Crystal	Space group	Case	Theory	Result
TiSe3	Cmcm	-	rVV10	density of states within about 0.2 eV of the Fermi level 0.200 states/eV per atom
Zr2SSeTe2	P3m1	uniaxial strain ∥ [11-20]: +0.5%	r²SCAN+D3(BJ)	density of states within about 0.2 eV of the Fermi level 0.118 states/eV per atom; energy relative to the unstrained cell 0.158 meV/atom; uniaxial stress, positive in tension 0.422 GPa
Mg4LaZn3	P4/mmm	-	PBEsol	density of states within about 0.2 eV of the Fermi level 0.689 states/eV per atom
HgPbS	P3m1	lattice parameters set to HgSnS values	PBEsol	density of states within about 0.2 eV of the Fermi level 0.172 states/eV per atom; mean Fermi velocity 6.822 10⁵ m/s